DFT results

## aqueous cleavage of the Hf-O bond of Hf(OH)3-OTi(OH)3 (a cluster model of doped or mixed HfO2) by HCl, 3 more waters included explicitly, 1 mol dm⁻³ etchant with its components already associated, metal first takes up the new ligand
ωB97M-V/SMD//B3LYP-D4 results
remark: this method missed its lab check; includes the metal's uptake of water; the metal may hold too few waters; forms with a further bridge, which can be much lower, were left out
Gibbs free energy change from the separated reactants to the product complex at 25 °C: -44.3 kJ mol⁻¹

## the aqueous cleavage of the Si-N bond of Si(NH2)2F-NHSiH3 (a cluster model of silicon nitride) by water, 1 further explicit water, in pure water, associative path
r²SCAN-D4/SMD//B3LYP-D4 results
remark: this method missed its lab check
Gibbs free energy change from the separated reactants to the product complex at 25 °C: -62.8 kJ mol⁻¹

## H₃PO₄-induced splitting of the Si–N bond in a water-solvated silicon nitride cluster (SiF₃-N(SiH₃)₂), 1 M etchant, 3 more waters treated explicitly, associative channel
ωB97M-V/C-PCM//B3LYP-D4 results
remark: this method missed its lab check
Gibbs free energy change from the separated reactants to the product complex at 25 °C: -10.6 kJ mol⁻¹

## reaction of Si(NH₂)₃-NHSi(NH₂)₃ (SiN cluster model) with liquid water to break the Si-N bond, pure water, 3 explicit water molecules added, via the associative pathway
ωB97M-V/C-PCM//B3LYP-D4 results
remark: this method missed its lab check
Gibbs free energy change from the separated reactants to the product complex at 25 °C: -34.4 kJ mol⁻¹

## Si–N bond cleavage by aqueous OH⁻ in the silicon nitride cluster model Si(OH)₃-NH₂, 1 further explicit water, etchant at 1 mol/L, associative path
r²SCAN-D4/SMD//B3LYP-D4 results
remark: this method missed its lab check; with so few waters the separated reactants lie too high, so the etchant seems too reactive
Gibbs free energy change from the separated reactants to the product complex at 25 °C: -70.8 kJ mol⁻¹

## Ge–Si bond cleavage in Ge(SiH₃)(OH)₂-SiH₃ (a cluster model of SiGe) by OH⁻ in aqueous solution, 1 M etchant, 3 more waters treated explicitly, associative channel
r²SCAN-D4/SMD//B3LYP-D4 results
remark: this method missed its lab check
Gibbs free energy change from the separated reactants to the product complex at 25 °C: -24.3 kJ mol⁻¹

## F⁻-assisted hydrolysis of the Si–N bond in the silicon nitride cluster model Si(NH₂)₃-NHSiH₃ in aqueous solution, 1 M etchant, 3 more waters treated explicitly, associative channel
ωB97M-V/SMD//B3LYP-D4 results
remark: this method missed its lab check
Gibbs free energy change from the separated reactants to the product complex at 25 °C: -14.7 kJ mol⁻¹

## Si-Si bond cleavage in Si(SiH₃)F₂-SiH₃ (a cluster model of silicon) by HF₂⁻ in aqueous solution, 1 M etchant, 3 more waters treated explicitly, associative channel
r²SCAN-D4/SMD//B3LYP-D4 results
remark: this method missed its lab check
Gibbs free energy change from the separated reactants to the product complex at 25 °C: -132.8 kJ mol⁻¹

## acid hydrolysis of the B–O bond in the B₂O₃ cluster model B(OH)₂-OB(OH)₂ by aqueous H₃O⁺, 1 M etchant, 3 more waters treated explicitly, associative channel
LC-ωPBE-D3(BJ)/SMD//B3LYP-D4 results
remark: this method missed its lab check; probably too high, as the hydronium must stay beside the bond
Gibbs free energy change from the separated reactants to the product complex at 25 °C: 30.1 kJ mol⁻¹

## the aqueous cleavage of the Si-O bond of Si(OSiH3)3-OH (a cluster model of SiO2) by HF2⁻, 3 further explicit waters, etchant at 1 mol/L, associative path
ωB97M-V/C-PCM//B3LYP-D4 results
remark: this method missed its lab check
Gibbs free energy change from the separated reactants to the product complex at 25 °C: 5.3 kJ mol⁻¹

## aqueous cleavage of the Si-Si bond of SiH-Si across the dimer of a nine-atom cage cut from Si(100) and capped with H (a cluster model of silicon) by F⁻, 1 M etchant, 3 more waters treated explicitly, associative channel
ωB97M-V/C-PCM//B3LYP-D4 results
remark: this method missed its lab check
Gibbs free energy change from the separated reactants to the product complex at 25 °C: -27.4 kJ mol⁻¹

## Si–N bond cleavage by aqueous OH⁻ in the silicon nitride cluster model Si(OH)₃-NHSi(OH)₃, 1 M etchant, 3 more waters treated explicitly, associative channel
LC-ωPBE-D3(BJ)/SMD//B3LYP-D4 results
remark: this method missed its lab check
Gibbs free energy change from the separated reactants to the product complex at 25 °C: -55.2 kJ mol⁻¹